Calculations on Pb9TiO11 in P4 (-2.25% biaxial strain in the (001) plane, other dimensions held) with DFT-LDA yield an electron band mass of 0.47 m₀.
Calculations on CuPt-ordered GaAlAs₂ in No. 160 (under uniaxial strain of -1.5% in the [0001] direction) with DFT (PBE) yield an electron band mass of 0.05 m₀.
Calculations on Al6Te2Se3S in Cm with r2SCAN+D3(BJ) (remark: doubtful) yield an electron band mass of 0.48 m₀.
With vdW-DF-cx, we obtain for ZnPtF6 in R-3 (+1% uniaxial strain along [11-20]) (remark: doubtful) an electron band mass of 2.92 m₀.
Calculations on YGaO₃ in No. 167 (at the lattice parameters of YAlO₃) with WC yield an electron band mass of 0.58 m₀.
Calculations on barium monoferrite (BaFe2S4) in I4/m (+2.4% biaxial strain in the (001) plane, other dimensions held) with r2SCAN+rVV10 (remark: doubtful) yield an electron band mass of 2.86 m₀.
With r2SCAN+rVV10, we obtain for La₂PbZrO₆ in No. 148 an electron band mass of 1.67 m₀.
Calculations on Al3PAs2 in P3m1 with SCAN yield an electron band mass of 0.32 m₀.
Calculations on Al₄Sb₂AsP in No. 111 with PBE+D3(BJ) yield an electron band mass of 0.14 m₀.
When unstrained BaTiO3 (phase not stated) is measured, the electron mass is 10 m_e (smallest effective mass, slightly oxygen-deficient). With GLLB-SC, we obtain for rhombohedral barium titanium oxide (+1.6% axial strain along [0001] at fixed cross-section) an electron band mass of 1.36 m₀.
Calculations on a sheet of GaTe with MS2 yield an electron band mass of 0.28 m₀.
Calculations on La2YScO6 in Amm2 (at 15 GPa) with r2SCAN meta-GGA (remark: doubtful) yield an electron band mass of 2.37 m₀.